r²SCAN gives PdNiIn2Bi(11-20) (P3m1) (d_slab = 6.7 Å) a work function Φ of 4.22 eV.

r²SCAN gives K5H3F2(010) (C2/m) (d_slab = 7.7 Å) a calculated minimum direct band gap of 3.196 eV.

PBEsol gives neutral Sc on the Au site (ScAu) (4-fold site) in SrMg2ScAu4 (R-3m) (relative to the pure elements, supercell of 32 atoms) a defect formation energy of 1.95 eV.

MACE-MPA-0 (machine-learned potential) predicts that Ti substituting for Zr in ZrPd5As (P4/mmm) (1 in 4) has a ΔE_sub of 0.81 eV.

N12 gives BaCo2Ga5(010) (Immm) (d_slab = 13.7 Å) a calculated E_gap of 0.00 eV.

r²SCAN gives a neutral interstitial N atom (N_i) in Au4InP10 (R3m) (30 atoms/cell) a density of states N(E) averaged over approximately EF ± 0.4 eV of 0.220 states/eV per atom.

rev-vdW-DF2 predicts that a sheet of W2Mo3S4Se6 (Cm) (thickness of 2 layers) (remark: doubtful) has a valence band maximum below the vacuum level of 5.26 eV.

HISS gives BaPdIn(001) (C2/m) (d_slab = 11.4 Å) a work function Φ of 2.22 eV.

HISS gives BiGaO3(010) (Pmc2_1) (d_slab = 17.6 Å) a calculated E_gap of 2.85 eV.

HSE12s predicts that Ti3AgTe6(11-20) (R-3) (d_slab = 9.8 Å) has a calculated E_gap of 0.00 eV.

rVV10 gives a sheet of RhClI2 (C2/m) (1 layer) a cleavage energy of 0.29 J/m2.

r²SCAN gives HfZrCoNi(110) (Amm2) (d_slab = 3.8 Å) a work function Φ of 3.87 eV.